We ran hybrid DFT (HSE06) on a sheet of TiPt2S2Se4 (+2% uniaxial strain along a shortest lattice vector) (remark: doubtful) and found that its electron affinity is 4.72 eV. When a sheet of MoSeTe is calculated with DFT (PBEsol), the electron affinity is 3.70 eV. We ran DFT (LDA) on a sheet of boron nitride and found that its electron affinity is 1.53 eV. When a sheet of GeSSeSn (uniaxial strain εxx = +2%, x ∥ shortest lattice vector) is calculated with HSE06@PBE, the electron affinity is 3.42 eV. We ran PBE0@PBE on a sheet of SnPtS2Se2 (+2% uniaxial strain in its plane, at right angles to a shortest lattice vector, other dimensions held) (remark: doubtful) and found that its electron affinity is 4.05 eV. We ran rSCAN on a sheet of Zr2Sn2TeS3Se4 (remark: doubtful) and found that its electron affinity is 5.86 eV. We ran DFT (PBE) on a sheet of As₃GaIn₂Se₆Te₃ (lattice parameters set to Sb₃In₂GaSe₆Te₃ values) (remark: doubtful) and found that its electron affinity is 4.15 eV. We ran r²SCAN+rVV10 on a sheet of Hf2TiSe6 (+2% uniaxial strain along a shortest lattice vector) and found that its electron affinity is 5.36 eV. We ran DFT (LDA) on a sheet of GeSbTe₄Y (remark: doubtful) and found that its electron affinity is 5.54 eV. We ran DFT (r2SCAN) on a sheet of Br₆CrFe and found that its electron affinity is 5.89 eV. We ran DFT (LDA) on a sheet of MoTe₄W and found that its electron affinity is 3.86 eV. When a sheet of zirconium chloronitride (+0.75% in-plane uniaxial strain perpendicular to the shortest lattice vector) is calculated with DFT (LDA), the electron affinity is 5.06 eV.